r2SCAN run on calcium fluoride (CaF2) (P42/mnm, no. 136) finished: formation energy = -4.16 eV per atom [expt.: CaF2 (Fm-3m): formation enthalpy -1228 kJ/mol (298 K)]
r2SCAN run on Zr-In compound Zr3In (Pm-3n, no. 223) finished: formation energy = -0.29 eV per atom